Relaxed structures from a DFT study of Br at the Σ3 (111)[1-10] symmetric tilt grain boundary in bcc Mo

They can include metastable forms and reference structures, such as a clean host or a free molecule. Learned potentials proposed many of the starting structures, and made any amorphous part.

A periodic cell (1 Br and 119 Mo atoms), relaxed in r2SCAN with the first 20 atoms held:
120
Lattice="8.9117 0 0 4.4559 7.7178 0 0 0 27.8113" pbc="T T T"
Mo 3.343 1.931 0.007
Mo 7.799 1.931 0.007
Mo 5.571 5.79 0.007
Mo 10.027 5.79 0.007
Mo 1.059 0.777 1.217
Mo 5.514 0.777 1.217
Mo 3.287 4.636 1.217
Mo 7.742 4.636 1.217
Mo 5.517 3.34 1.918
Mo 9.973 3.34 1.918
Mo 7.745 7.199 1.918
Mo 12.201 7.199 1.918
Mo 5.622 3.091 25.906
Mo 10.078 3.091 25.906
Mo 7.85 6.95 25.906
Mo 12.306 6.95 25.906
Mo 1.17 0.511 26.603
Mo 5.626 0.511 26.603
Mo 3.398 4.37 26.603
Mo 7.854 4.37 26.603
Mo 3.287 2.058 2.852
Mo 7.742 2.058 2.851
Mo 5.515 5.917 2.852
Mo 9.971 5.917 2.851
Mo 1.065 0.76 3.788
Mo 5.521 0.759 3.788
Mo 3.292 4.619 3.788
Mo 7.749 4.619 3.788
Mo 5.519 3.336 4.67
Mo 9.974 3.337 4.669
Mo 7.748 7.194 4.669
Mo 12.201 7.195 4.669
Mo 3.292 2.044 5.574
Mo 7.747 2.044 5.574
Mo 5.52 5.901 5.574
Mo 9.976 5.902 5.575
Mo 1.066 0.753 6.49
Mo 5.521 0.752 6.493
Mo 3.293 4.612 6.492
Mo 7.75 4.612 6.492
Mo 5.523 3.323 7.402
Mo 9.979 3.322 7.404
Mo 7.751 7.182 7.403
Mo 12.208 7.182 7.404
Mo 3.293 2.033 8.315
Mo 7.755 2.032 8.315
Mo 5.524 5.895 8.314
Mo 9.98 5.893 8.322
Mo 1.069 0.743 9.217
Mo 5.525 0.737 9.223
Mo 3.293 4.603 9.225
Mo 7.757 4.603 9.224
Mo 5.529 3.306 10.086
Mo 9.985 3.308 10.112
Mo 7.753 7.166 10.108
Mo 12.214 7.165 10.109
Mo 3.297 2.021 11.044
Mo 7.761 2.02 11.044
Mo 5.527 5.879 11.044
Mo 9.985 5.878 11.074
Mo 1.074 0.729 11.941
Mo 5.532 0.722 11.944
Mo 3.306 4.582 11.955
Mo 7.759 4.582 11.951
Mo 5.534 3.289 12.665
Mo 9.986 3.331 12.717
Mo 7.795 7.136 12.694
Mo 12.181 7.137 12.703
Mo 3.423 1.977 13.897
Mo 7.721 1.973 13.888
Mo 5.569 5.683 13.904
Mo 10.024 5.791 13.931
Br 1.149 0.579 14.694
Mo 5.604 3.14 15.103
Mo 10.059 3.138 15.191
Mo 7.834 7.003 15.179
Mo 12.287 7.006 15.182
Mo 3.378 4.427 15.849
Mo 7.833 4.426 15.847
Mo 5.606 0.569 15.852
Mo 10.066 5.701 16.735
Mo 3.43 1.871 16.805
Mo 7.793 1.869 16.801
Mo 5.61 5.645 16.805
Mo 5.612 3.127 17.709
Mo 10.068 3.099 17.727
Mo 7.823 6.993 17.728
Mo 12.316 6.995 17.727
Mo 1.16 0.543 18.604
Mo 5.616 0.528 18.609
Mo 3.37 4.414 18.611
Mo 7.859 4.413 18.609
Mo 3.394 1.832 19.504
Mo 7.838 1.832 19.504
Mo 5.616 5.682 19.505
Mo 10.073 5.687 19.486
Mo 5.618 3.109 20.414
Mo 10.073 3.111 20.427
Mo 7.848 6.967 20.428
Mo 12.3 6.967 20.428
Mo 1.164 0.531 21.3
Mo 5.619 0.527 21.328
Mo 3.387 4.393 21.329
Mo 7.852 4.393 21.329
Mo 3.396 1.812 22.242
Mo 7.847 1.812 22.241
Mo 5.621 5.668 22.243
Mo 10.077 5.669 22.246
Mo 5.622 3.093 23.146
Mo 10.078 3.087 23.146
Mo 7.845 6.956 23.145
Mo 12.312 6.956 23.145
Mo 1.165 0.526 24.039
Mo 5.622 0.524 24.036
Mo 3.392 4.385 24.037
Mo 7.85 4.384 24.037
Mo 3.399 1.799 24.968
Mo 7.851 1.799 24.968
Mo 5.625 5.656 24.967
Mo 10.081 5.657 24.962

A periodic cell (1 Br and 119 Mo atoms), relaxed in r2SCAN with the first 20 atoms held:
120
Lattice="8.9117 0 0 4.4559 7.7178 0 0 0 27.8113" pbc="T T T"
Mo 3.343 1.931 0.007
Mo 7.799 1.931 0.007
Mo 5.571 5.79 0.007
Mo 10.027 5.79 0.007
Mo 1.059 0.777 1.217
Mo 5.514 0.777 1.217
Mo 3.287 4.636 1.217
Mo 7.742 4.636 1.217
Mo 5.517 3.34 1.918
Mo 9.973 3.34 1.918
Mo 7.745 7.199 1.918
Mo 12.201 7.199 1.918
Mo 5.622 3.091 25.906
Mo 10.078 3.091 25.906
Mo 7.85 6.95 25.906
Mo 12.306 6.95 25.906
Mo 1.17 0.511 26.603
Mo 5.626 0.511 26.603
Mo 3.398 4.37 26.603
Mo 7.854 4.37 26.603
Mo 3.289 2.06 2.854
Mo 7.741 2.06 2.854
Mo 5.515 5.916 2.855
Mo 9.971 5.918 2.86
Mo 1.065 0.762 3.784
Mo 5.52 0.76 3.786
Mo 3.292 4.621 3.786
Mo 7.749 4.622 3.786
Mo 5.519 3.338 4.676
Mo 9.975 3.332 4.676
Mo 7.741 7.201 4.677
Mo 12.208 7.201 4.677
Mo 3.294 2.047 5.58
Mo 7.745 2.047 5.58
Mo 5.52 5.903 5.58
Mo 9.976 5.905 5.576
Mo 1.065 0.758 6.522
Mo 5.522 0.753 6.494
Mo 3.289 4.618 6.494
Mo 7.754 4.618 6.494
Mo 5.523 3.328 7.409
Mo 9.98 3.33 7.395
Mo 7.752 7.184 7.396
Mo 12.206 7.184 7.395
Mo 3.302 2.041 8.318
Mo 7.747 2.041 8.318
Mo 5.525 5.891 8.319
Mo 9.981 5.899 8.337
Mo 1.07 0.747 9.22
Mo 5.526 0.727 9.211
Mo 3.283 4.614 9.215
Mo 7.77 4.615 9.214
Mo 5.529 3.312 10.114
Mo 9.984 3.294 10.094
Mo 7.733 7.184 10.097
Mo 12.235 7.183 10.097
Mo 3.352 2.05 11.019
Mo 7.709 2.051 11.016
Mo 5.531 5.829 11.026
Mo 9.986 5.882 11.091
Mo 5.535 0.724 11.973
Mo 3.309 4.582 11.975
Mo 7.762 4.583 11.976
Mo 9.994 3.295 12.643
Mo 7.759 7.154 12.634
Mo 12.226 7.152 12.636
Mo 5.536 3.292 12.719
Br 1.085 0.721 13.122
Mo 3.422 1.975 13.934
Mo 7.707 1.98 13.924
Mo 5.568 5.7 13.936
Mo 10.024 5.782 13.896
Mo 10.061 3.168 15.129
Mo 7.862 6.967 15.105
Mo 12.257 6.965 15.113
Mo 5.599 3.131 15.155
Mo 1.15 0.551 15.88
Mo 5.605 0.557 15.87
Mo 3.374 4.415 15.877
Mo 7.832 4.413 15.872
Mo 10.064 5.693 16.75
Mo 3.378 1.83 16.779
Mo 7.836 1.832 16.778
Mo 5.609 5.698 16.776
Mo 5.608 3.12 17.736
Mo 10.064 3.117 17.715
Mo 7.837 6.979 17.711
Mo 12.293 6.98 17.713
Mo 1.156 0.538 18.605
Mo 5.612 0.535 18.597
Mo 3.381 4.401 18.6
Mo 7.844 4.402 18.599
Mo 3.383 1.822 19.508
Mo 7.844 1.823 19.508
Mo 5.614 5.686 19.507
Mo 10.069 5.683 19.5
Mo 5.615 3.105 20.42
Mo 10.071 3.105 20.418
Mo 7.843 6.966 20.418
Mo 12.299 6.965 20.418
Mo 1.161 0.528 21.332
Mo 5.617 0.527 21.329
Mo 3.389 4.388 21.33
Mo 7.845 4.388 21.33
Mo 3.392 1.808 22.248
Mo 7.847 1.808 22.247
Mo 5.619 5.666 22.247
Mo 10.075 5.667 22.246
Mo 5.621 3.092 23.153
Mo 10.077 3.093 23.154
Mo 7.85 6.95 23.154
Mo 12.304 6.95 23.154
Mo 1.164 0.524 24.035
Mo 5.62 0.524 24.034
Mo 3.392 4.384 24.034
Mo 7.848 4.383 24.034
Mo 3.397 1.798 24.971
Mo 7.852 1.798 24.97
Mo 5.625 5.657 24.971
Mo 10.08 5.657 24.971

A periodic cell (1 Br and 119 Mo atoms), relaxed in r2SCAN with the first 20 atoms held:
120
Lattice="8.9117 0 0 4.4559 7.7178 0 0 0 27.8113" pbc="T T T"
Mo 3.343 1.931 0.007
Mo 7.799 1.931 0.007
Mo 5.571 5.79 0.007
Mo 10.027 5.79 0.007
Mo 1.059 0.777 1.217
Mo 5.514 0.777 1.217
Mo 3.287 4.636 1.217
Mo 7.742 4.636 1.217
Mo 5.517 3.34 1.918
Mo 9.973 3.34 1.918
Mo 7.745 7.199 1.918
Mo 12.201 7.199 1.918
Mo 5.622 3.091 25.906
Mo 10.078 3.091 25.906
Mo 7.85 6.95 25.906
Mo 12.306 6.95 25.906
Mo 1.17 0.511 26.603
Mo 5.626 0.511 26.603
Mo 3.398 4.37 26.603
Mo 7.854 4.37 26.603
Mo 3.276 2.064 2.854
Mo 7.735 2.063 2.854
Mo 5.506 5.926 2.856
Mo 9.961 5.924 2.857
Mo 1.048 0.772 3.791
Mo 5.504 0.771 3.789
Mo 3.276 4.631 3.791
Mo 7.731 4.631 3.789
Mo 5.498 3.35 4.669
Mo 9.952 3.35 4.677
Mo 7.724 7.211 4.679
Mo 12.181 7.211 4.678
Mo 3.267 2.065 5.586
Mo 7.714 2.067 5.585
Mo 5.491 5.918 5.587
Mo 9.947 5.922 5.586
Mo 1.031 0.778 6.505
Mo 5.488 0.779 6.505
Mo 3.259 4.635 6.498
Mo 7.714 4.635 6.503
Mo 9.936 3.348 7.411
Mo 5.48 3.352 7.42
Mo 7.71 7.211 7.411
Mo 12.167 7.214 7.411
Mo 3.25 2.068 8.326
Mo 7.705 2.066 8.328
Mo 5.476 5.923 8.321
Mo 9.93 5.926 8.33
Mo 5.473 0.781 9.249
Mo 3.228 4.648 9.233
Mo 7.699 4.636 9.247
Mo 1.018 0.777 9.252
Mo 5.475 3.343 10.111
Mo 9.92 3.342 10.113
Mo 7.706 7.203 10.114
Mo 12.153 7.212 10.111
Mo 3.207 2.03 11.046
Mo 9.88 5.949 11.041
Mo 5.477 5.972 11.043
Mo 7.727 2.04 11.06
Mo 3.174 4.663 11.931
Mo 1.021 0.761 12.001
Mo 5.478 0.798 12.027
Mo 7.677 4.609 12.018
Mo 9.907 3.363 12.69
Br 5.239 3.512 12.682
Mo 7.706 7.192 12.699
Mo 12.121 7.193 12.693
Mo 10.023 5.786 13.911
Mo 7.929 1.842 13.986
Mo 3.292 1.903 13.956
Mo 5.557 5.83 13.96
Mo 5.744 3.038 14.999
Mo 10.151 3.079 15.121
Mo 7.879 6.945 15.124
Mo 12.379 6.927 15.125
Mo 5.674 0.506 15.789
Mo 7.906 4.367 15.803
Mo 1.218 0.516 15.869
Mo 3.453 4.365 15.859
Mo 3.479 1.8 16.754
Mo 7.899 1.793 16.775
Mo 5.681 5.614 16.756
Mo 10.129 5.653 16.761
Mo 5.681 3.07 17.679
Mo 10.119 3.087 17.71
Mo 7.899 6.939 17.699
Mo 12.345 6.945 17.706
Mo 1.219 0.501 18.585
Mo 5.669 0.505 18.588
Mo 3.445 4.359 18.581
Mo 7.896 4.361 18.587
Mo 3.439 1.795 19.487
Mo 7.891 1.793 19.493
Mo 5.663 5.648 19.487
Mo 10.119 5.653 19.492
Mo 5.658 3.079 20.405
Mo 10.116 3.076 20.408
Mo 7.885 6.938 20.41
Mo 12.345 6.936 20.408
Mo 1.198 0.505 21.32
Mo 5.653 0.507 21.317
Mo 3.427 4.363 21.319
Mo 7.879 4.364 21.317
Mo 3.421 1.79 22.238
Mo 7.877 1.789 22.237
Mo 5.648 5.648 22.237
Mo 10.105 5.648 22.235
Mo 5.644 3.077 23.143
Mo 10.099 3.078 23.143
Mo 7.873 6.936 23.141
Mo 12.327 6.937 23.143
Mo 1.182 0.513 24.031
Mo 5.637 0.513 24.033
Mo 3.409 4.373 24.032
Mo 7.865 4.373 24.033
Mo 3.406 1.791 24.965
Mo 7.862 1.791 24.967
Mo 5.634 5.651 24.965
Mo 10.09 5.651 24.965

A periodic cell (1 Br and 119 Mo atoms), relaxed in r2SCAN with the first 20 atoms held:
120
Lattice="8.9117 0 0 4.4559 7.7178 0 0 0 27.8113" pbc="T T T"
Mo 3.343 1.931 0.007
Mo 7.799 1.931 0.007
Mo 5.571 5.79 0.007
Mo 10.027 5.79 0.007
Mo 1.059 0.777 1.217
Mo 5.514 0.777 1.217
Mo 3.287 4.636 1.217
Mo 7.742 4.636 1.217
Mo 5.517 3.34 1.918
Mo 9.973 3.34 1.918
Mo 7.745 7.199 1.918
Mo 12.201 7.199 1.918
Mo 5.622 3.091 25.906
Mo 10.078 3.091 25.906
Mo 7.85 6.95 25.906
Mo 12.306 6.95 25.906
Mo 1.17 0.511 26.603
Mo 5.626 0.511 26.603
Mo 3.398 4.37 26.603
Mo 7.854 4.37 26.603
Mo 3.287 2.07 2.858
Mo 7.742 2.07 2.857
Mo 5.515 5.93 2.857
Mo 9.971 5.929 2.858
Mo 1.065 0.783 3.792
Mo 5.52 0.782 3.791
Mo 3.292 4.641 3.789
Mo 7.749 4.642 3.79
Mo 5.518 3.367 4.681
Mo 9.974 3.367 4.681
Mo 7.746 7.224 4.68
Mo 12.203 7.224 4.68
Mo 3.292 2.081 5.585
Mo 7.748 2.081 5.584
Mo 5.519 5.941 5.584
Mo 9.976 5.941 5.587
Mo 1.066 0.801 6.503
Mo 5.522 0.802 6.503
Mo 3.294 4.657 6.505
Mo 7.749 4.657 6.505
Mo 5.523 3.375 7.415
Mo 9.979 3.377 7.412
Mo 7.75 7.24 7.414
Mo 12.208 7.24 7.415
Mo 3.3 2.099 8.335
Mo 7.748 2.099 8.336
Mo 5.524 5.955 8.329
Mo 9.98 5.955 8.33
Mo 1.07 0.821 9.238
Mo 5.525 0.82 9.243
Mo 3.3 4.672 9.236
Mo 7.751 4.673 9.235
Mo 5.527 3.399 10.144
Mo 9.984 3.385 10.124
Mo 7.757 7.233 10.114
Mo 12.211 7.232 10.116
Mo 5.529 5.962 11.047
Mo 3.325 2.128 11.069
Mo 7.73 2.128 11.068
Mo 9.985 5.961 11.06
Mo 1.077 0.81 11.959
Mo 5.532 0.822 11.959
Mo 3.302 4.674 12.03
Mo 7.762 4.676 12.023
Mo 9.982 3.365 12.696
Mo 7.766 7.265 12.7
Mo 12.213 7.269 12.699
Mo 5.534 3.474 12.818
Mo 5.566 5.945 13.84
Mo 3.305 1.894 13.872
Mo 7.824 1.896 13.874
Mo 10.026 5.787 13.906
Br 5.586 2.738 15.121
Mo 10.065 3.055 15.119
Mo 7.846 6.876 15.129
Mo 12.276 6.88 15.129
Mo 1.153 0.487 15.817
Mo 3.41 4.328 15.793
Mo 7.812 4.32 15.797
Mo 5.611 0.389 15.895
Mo 3.338 1.739 16.781
Mo 7.885 1.744 16.778
Mo 5.612 5.649 16.763
Mo 10.067 5.558 16.778
Mo 5.615 3.049 17.701
Mo 10.07 3.054 17.707
Mo 7.832 6.901 17.709
Mo 12.304 6.901 17.71
Mo 1.159 0.476 18.571
Mo 5.617 0.452 18.59
Mo 3.389 4.33 18.574
Mo 7.842 4.33 18.576
Mo 3.392 1.764 19.497
Mo 7.841 1.764 19.498
Mo 5.616 5.623 19.492
Mo 10.072 5.621 19.49
Mo 5.617 3.05 20.4
Mo 10.074 3.053 20.41
Mo 7.842 6.913 20.411
Mo 12.305 6.912 20.411
Mo 1.163 0.484 21.316
Mo 5.619 0.486 21.323
Mo 3.393 4.344 21.316
Mo 7.846 4.344 21.316
Mo 3.397 1.776 22.235
Mo 7.845 1.776 22.234
Mo 5.621 5.627 22.235
Mo 10.077 5.632 22.235
Mo 10.078 3.064 23.143
Mo 7.85 6.924 23.143
Mo 12.306 6.924 23.143
Mo 5.622 3.066 23.152
Mo 1.165 0.503 24.032
Mo 5.621 0.503 24.031
Mo 3.393 4.363 24.033
Mo 7.849 4.363 24.033
Mo 3.396 1.785 24.968
Mo 7.854 1.785 24.967
Mo 5.626 5.647 24.967
Mo 10.08 5.645 24.965

A periodic cell (1 Br and 119 Mo atoms), relaxed in r2SCAN with the first 20 atoms held:
120
Lattice="8.9117 0 0 4.4559 7.7178 0 0 0 27.8113" pbc="T T T"
Mo 3.343 1.931 0.007
Mo 7.799 1.931 0.007
Mo 5.571 5.79 0.007
Mo 10.027 5.79 0.007
Mo 1.059 0.777 1.217
Mo 5.514 0.777 1.217
Mo 3.287 4.636 1.217
Mo 7.742 4.636 1.217
Mo 5.517 3.34 1.918
Mo 9.973 3.34 1.918
Mo 7.745 7.199 1.918
Mo 12.201 7.199 1.918
Mo 5.622 3.091 25.906
Mo 10.078 3.091 25.906
Mo 7.85 6.95 25.906
Mo 12.306 6.95 25.906
Mo 1.17 0.511 26.603
Mo 5.626 0.511 26.603
Mo 3.398 4.37 26.603
Mo 7.854 4.37 26.603
Mo 7.743 2.061 2.849
Mo 3.287 2.062 2.854
Mo 5.515 5.922 2.851
Mo 9.971 5.921 2.851
Mo 1.063 0.767 3.783
Mo 5.521 0.767 3.782
Mo 3.293 4.628 3.784
Mo 7.748 4.627 3.783
Mo 5.521 3.345 4.665
Mo 9.972 3.346 4.665
Mo 7.747 7.203 4.668
Mo 12.202 7.206 4.666
Mo 3.291 2.056 5.565
Mo 7.747 2.054 5.569
Mo 5.518 5.916 5.568
Mo 9.976 5.916 5.568
Mo 1.072 0.772 6.487
Mo 5.515 0.772 6.487
Mo 3.293 4.621 6.482
Mo 7.749 4.627 6.486
Mo 5.523 3.342 7.391
Mo 9.979 3.341 7.392
Mo 7.75 7.2 7.39
Mo 12.206 7.199 7.398
Mo 3.296 2.056 8.321
Mo 7.753 2.05 8.3
Mo 5.522 5.914 8.302
Mo 9.981 5.913 8.301
Mo 1.067 0.765 9.213
Mo 5.526 0.765 9.213
Mo 3.296 4.625 9.217
Mo 7.753 4.625 9.211
Mo 5.551 3.338 10.086
Mo 9.962 3.339 10.09
Mo 7.756 7.176 10.102
Mo 12.209 7.191 10.094
Mo 3.3 2.034 11.019
Mo 7.756 2.044 11.028
Mo 5.525 5.913 11.023
Mo 9.986 5.913 11.024
Mo 1.051 0.728 11.922
Mo 5.549 0.726 11.927
Mo 3.303 4.641 11.901
Mo 7.765 4.64 12.013
Mo 5.608 3.341 12.641
Mo 9.917 3.338 12.66
Mo 7.757 7.189 12.653
Mo 12.214 7.165 12.692
Mo 7.795 1.87 13.906
Br 3.343 2.539 13.85
Mo 5.543 5.842 13.924
Mo 10.053 5.839 13.922
Mo 7.836 6.894 15.122
Mo 12.292 6.961 15.137
Mo 5.654 3.122 15.172
Mo 10.012 3.121 15.189
Mo 7.832 4.4 15.825
Mo 1.156 0.502 15.886
Mo 5.611 0.503 15.886
Mo 3.381 4.428 15.934
Mo 3.385 1.779 16.803
Mo 7.839 1.809 16.787
Mo 5.608 5.676 16.806
Mo 10.072 5.676 16.806
Mo 5.629 3.105 17.733
Mo 10.05 3.104 17.735
Mo 7.839 6.941 17.723
Mo 12.297 6.964 17.729
Mo 1.155 0.522 18.612
Mo 5.619 0.522 18.612
Mo 3.388 4.378 18.61
Mo 7.843 4.377 18.611
Mo 3.389 1.808 19.498
Mo 7.844 1.806 19.52
Mo 5.614 5.668 19.522
Mo 10.075 5.669 19.522
Mo 5.617 3.092 20.431
Mo 10.074 3.092 20.432
Mo 7.846 6.949 20.427
Mo 12.302 6.949 20.425
Mo 1.17 0.521 21.334
Mo 5.612 0.521 21.335
Mo 3.391 4.367 21.339
Mo 7.848 4.375 21.336
Mo 3.394 1.796 22.256
Mo 7.848 1.797 22.252
Mo 5.621 5.659 22.254
Mo 10.077 5.659 22.254
Mo 5.624 3.085 23.158
Mo 10.076 3.084 23.158
Mo 7.85 6.942 23.156
Mo 12.306 6.944 23.155
Mo 1.163 0.518 24.04
Mo 5.623 0.518 24.04
Mo 3.393 4.378 24.039
Mo 7.849 4.377 24.039
Mo 3.397 1.795 24.969
Mo 7.853 1.794 24.973
Mo 5.625 5.655 24.972
Mo 10.081 5.654 24.972

A periodic cell (1 Br and 120 Mo atoms), relaxed in r2SCAN with the first 20 atoms held:
121
Lattice="8.9117 0 0 4.4559 7.7178 0 0 0 27.8113" pbc="T T T"
Mo 3.343 1.931 0.007
Mo 7.799 1.931 0.007
Mo 5.571 5.79 0.007
Mo 10.027 5.79 0.007
Mo 1.059 0.777 1.217
Mo 5.514 0.777 1.217
Mo 3.287 4.636 1.217
Mo 7.742 4.636 1.217
Mo 5.517 3.34 1.918
Mo 9.973 3.34 1.918
Mo 7.745 7.199 1.918
Mo 12.201 7.199 1.918
Mo 5.622 3.091 25.906
Mo 10.078 3.091 25.906
Mo 7.85 6.95 25.906
Mo 12.306 6.95 25.906
Mo 1.17 0.511 26.603
Mo 5.626 0.511 26.603
Mo 3.398 4.37 26.603
Mo 7.854 4.37 26.603
Mo 3.289 2.058 2.838
Mo 7.743 2.057 2.837
Mo 5.516 5.916 2.838
Mo 9.972 5.916 2.836
Mo 1.066 0.76 3.768
Mo 5.521 0.76 3.771
Mo 3.294 4.618 3.771
Mo 7.75 4.619 3.771
Mo 5.52 3.335 4.645
Mo 9.976 3.338 4.643
Mo 7.751 7.192 4.643
Mo 12.201 7.193 4.643
Mo 3.295 2.043 5.546
Mo 7.748 2.042 5.544
Mo 5.521 5.899 5.544
Mo 9.979 5.901 5.542
Mo 1.07 0.753 6.445
Mo 5.523 0.752 6.461
Mo 3.295 4.61 6.462
Mo 7.751 4.61 6.457
Mo 5.527 3.321 7.365
Mo 9.984 3.33 7.359
Mo 7.761 7.177 7.356
Mo 12.203 7.176 7.357
Mo 3.303 2.033 8.27
Mo 7.753 2.031 8.263
Mo 5.526 5.886 8.264
Mo 9.979 5.888 8.272
Mo 1.07 0.739 9.096
Mo 5.529 0.735 9.181
Mo 3.301 4.596 9.184
Mo 7.765 4.602 9.179
Mo 12.19 7.147 10.041
Mo 7.763 7.167 10.047
Mo 5.546 3.31 10.055
Mo 9.994 3.306 10.051
Mo 3.335 2.033 10.976
Mo 7.746 2.03 10.964
Mo 5.538 5.854 10.968
Mo 9.992 5.865 11.008
Mo 0.975 0.674 11.664
Mo 5.551 0.739 11.918
Mo 3.334 4.573 11.931
Mo 7.796 4.588 11.924
Mo 7.841 7.126 12.624
Mo 5.629 3.337 12.666
Mo 10.009 3.33 12.658
Mo 12.18 7.126 12.666
Br 1.622 0.928 13.917
Mo 7.802 1.935 13.905
Mo 3.719 2.152 13.906
Mo 5.576 5.787 13.915
Mo 10.065 5.81 13.91
Mo 5.689 3.194 15.161
Mo 10.079 3.215 15.202
Mo 7.875 6.99 15.167
Mo 12.246 6.976 15.155
Mo 5.61 0.588 15.89
Mo 3.4 4.427 15.903
Mo 7.857 4.446 15.897
Mo 1.049 0.495 16.161
Mo 3.41 1.859 16.845
Mo 10.057 5.708 16.814
Mo 7.818 1.858 16.855
Mo 5.611 5.681 16.858
Mo 5.621 3.135 17.769
Mo 10.07 3.128 17.776
Mo 7.84 6.991 17.771
Mo 12.264 6.972 17.782
Mo 5.61 0.547 18.639
Mo 3.38 4.408 18.642
Mo 7.847 4.411 18.644
Mo 1.153 0.545 18.728
Mo 3.387 1.833 19.553
Mo 7.837 1.832 19.559
Mo 5.611 5.688 19.56
Mo 10.063 5.688 19.55
Mo 5.614 3.112 20.458
Mo 10.072 3.12 20.467
Mo 7.851 6.968 20.463
Mo 12.292 6.967 20.465
Mo 1.163 0.534 21.378
Mo 5.616 0.534 21.361
Mo 3.389 4.392 21.361
Mo 7.844 4.393 21.365
Mo 3.394 1.813 22.276
Mo 7.845 1.812 22.277
Mo 5.619 5.669 22.278
Mo 10.075 5.672 22.28
Mo 5.621 3.095 23.178
Mo 10.077 3.098 23.179
Mo 7.851 6.953 23.181
Mo 12.302 6.952 23.18
Mo 1.164 0.527 24.054
Mo 5.621 0.527 24.051
Mo 3.392 4.385 24.052
Mo 7.848 4.385 24.051
Mo 3.397 1.799 24.985
Mo 7.852 1.8 24.985
Mo 5.624 5.657 24.985
Mo 10.08 5.658 24.986

A slab (1 Br and 120 Mo atoms), relaxed in r2SCAN with the first 20 atoms held:
121
Lattice="8.9117 0 0 4.4559 7.7178 0 0 0 39.11" pbc="T T F"
Mo 5.629 3.098 18.113
Mo 10.085 3.098 18.113
Mo 7.857 6.957 18.113
Mo 12.313 6.957 18.113
Mo 1.177 0.522 18.783
Mo 5.633 0.522 18.783
Mo 3.405 4.381 18.783
Mo 7.861 4.381 18.783
Mo 3.335 1.945 20.019
Mo 7.791 1.945 20.019
Mo 5.563 5.804 20.019
Mo 10.019 5.804 20.019
Mo 1.04 0.786 21.205
Mo 5.496 0.786 21.205
Mo 3.268 4.644 21.205
Mo 7.724 4.644 21.205
Mo 5.498 3.351 21.928
Mo 9.954 3.351 21.928
Mo 7.726 7.21 21.928
Mo 12.182 7.21 21.928
Mo 3.404 1.796 6.501
Mo 7.86 1.796 6.501
Mo 5.632 5.655 6.501
Mo 10.088 5.655 6.501
Mo 5.632 3.087 7.222
Mo 10.088 3.087 7.222
Mo 7.86 6.946 7.222
Mo 12.316 6.946 7.222
Mo 1.177 0.513 7.931
Mo 5.633 0.513 7.931
Mo 3.405 4.372 7.931
Mo 7.861 4.372 7.931
Mo 3.405 1.801 8.952
Mo 7.861 1.801 8.952
Mo 5.633 5.66 8.952
Mo 10.089 5.66 8.952
Mo 5.633 3.087 9.84
Mo 10.089 3.087 9.84
Mo 7.861 6.946 9.84
Mo 12.317 6.946 9.84
Mo 1.177 0.516 10.788
Mo 5.633 0.516 10.788
Mo 3.405 4.375 10.788
Mo 7.861 4.375 10.788
Mo 3.405 1.804 11.69
Mo 7.861 1.804 11.69
Mo 5.633 5.663 11.69
Mo 10.089 5.663 11.69
Mo 5.633 3.087 12.614
Mo 10.089 3.087 12.614
Mo 7.862 6.946 12.614
Mo 12.317 6.946 12.614
Mo 1.178 0.515 13.509
Mo 5.634 0.515 13.509
Mo 3.406 4.374 13.509
Mo 7.862 4.374 13.509
Mo 3.406 1.8 14.419
Mo 7.862 1.8 14.42
Mo 5.634 5.659 14.42
Mo 10.09 5.659 14.419
Mo 5.635 3.088 15.319
Mo 10.091 3.088 15.319
Mo 7.863 6.947 15.319
Mo 12.319 6.947 15.319
Mo 1.176 0.523 16.221
Mo 5.631 0.523 16.22
Mo 3.404 4.382 16.22
Mo 7.859 4.382 16.22
Mo 3.407 1.802 17.153
Mo 7.862 1.802 17.153
Mo 5.635 5.66 17.153
Mo 10.091 5.66 17.152
Mo 3.266 2.073 22.869
Mo 7.722 2.073 22.868
Mo 5.494 5.932 22.867
Mo 9.95 5.932 22.869
Mo 1.041 0.78 23.795
Mo 5.498 0.781 23.797
Mo 3.269 4.641 23.798
Mo 7.725 4.64 23.797
Mo 5.494 3.358 24.684
Mo 9.949 3.358 24.687
Mo 7.721 7.217 24.688
Mo 12.178 7.218 24.689
Mo 3.266 2.069 25.584
Mo 7.723 2.07 25.584
Mo 5.495 5.928 25.584
Mo 9.948 5.928 25.584
Mo 1.04 0.783 26.508
Mo 5.494 0.783 26.498
Mo 3.266 4.641 26.498
Mo 7.723 4.641 26.5
Mo 5.497 3.357 27.413
Mo 9.949 3.361 27.414
Mo 7.727 7.21 27.415
Mo 12.174 7.211 27.408
Mo 3.267 2.071 28.331
Mo 7.722 2.07 28.329
Mo 5.494 5.929 28.33
Mo 9.949 5.929 28.331
Mo 1.033 0.779 29.214
Mo 5.495 0.775 29.251
Mo 3.261 4.644 29.25
Mo 7.73 4.644 29.27
Mo 9.946 3.341 30.176
Mo 5.507 3.361 30.165
Mo 7.708 7.216 30.177
Mo 12.184 7.217 30.172
Mo 3.269 2.067 31.071
Mo 7.734 2.064 31.122
Mo 5.499 5.935 31.122
Mo 9.942 5.92 31.15
Mo 1.024 0.774 31.911
Mo 5.482 0.789 31.876
Mo 3.265 4.626 31.875
Mo 7.738 4.649 31.91
Mo 5.498 3.353 32.608
Mo 12.113 7.17 32.626
Mo 9.993 3.347 32.666
Mo 7.739 7.246 32.665
Br 1.658 1.139 34.437
